When PdPt2RhSe4I2F2 [P1, no. 1] is calculated with rev-vdW-DF2, the magnetic moment is 0.0 μB per atom.
We ran HSE on LuAgS2 [R-3m, no. 166] and found that its magnetic moment is 0.0 μB per atom.
When Cs2Ga2Te5 [C2/c] is calculated with GGA-PBEsol, the magnetic moment is 0.0 μB per atom.
We ran r²SCAN on Ta3Ir12Ge2 [Cm, no. 8] and found that its magnetic moment is 0.0 μB per atom.
When Gd2W4O15 [P2_1/c, no. 14] is calculated with r2SCAN+rVV10 (remark: the magnetic order is undecided), the magnetic moment is 0.0 μB per atom.
When Mo2Tc2O13 [Cmc2_1, no. 36] is calculated with r2SCAN+U+rVV10, the magnetic moment is 0.0 μB per atom.
When PbMn2Ti3O12 [P-42_1m, no. 113] is calculated with r2SCAN+U, the magnetic moment is 0.0 μB per atom.
When CdZnP4 [P41] is calculated with r2SCAN+rVV10, the magnetic moment is 0.0 μB per atom.
We ran r²SCAN on ordered Sc0.25Al0.75N [Cm, no. 8] and found that its magnetic moment is 0.0 μB per atom.
We ran r²SCAN on Na2Si3O7 [C2/c, no. 15] and found that its magnetic moment is 0.0 μB per atom.
We ran r²SCAN on BaMn3O4 [Cccm, no. 66] and found that its magnetic moment is 0.0 μB per atom.
We ran r2SCAN+rVV10 on Sr2FeHfO6 [C2/m, no. 12] and found that its magnetic moment is 0.0 μB per atom.
We ran HSE on Gd2MgZrO6 [P2_1/c, no. 14] (remark: the magnetic order is undecided) and found that its magnetic moment is 0.0 μB per atom.
When Ba2Ag2CdTe2SeF2 [Imm2, no. 44] is calculated with r²SCAN, the magnetic moment is 0.0 μB per atom.
When ordered MoTe1.5S0.5 [P6_3/mmc, no. 194] is calculated with r2SCAN+rVV10, the magnetic moment is 0.0 μB per atom.
When Ca7Cu8NiO16 [Amm2, no. 38] is calculated with r2SCAN+U, the magnetic moment is 0.0 μB per atom.